Simulation summary

Compound  Space group  System  Method  Remark  Step dipole moment per repeat unit (positive when it reduces the work function) [D]
Co  Fm-3m  A step (close-packed, with a square microfacet) on the (111) surface, unreconstructed, one layer high, from the vicinal (335) surface with terraces 7.8 Å wide  RPBE on rescaled PBEsol geometries  such dipoles came out smaller than the few measured ones  0.196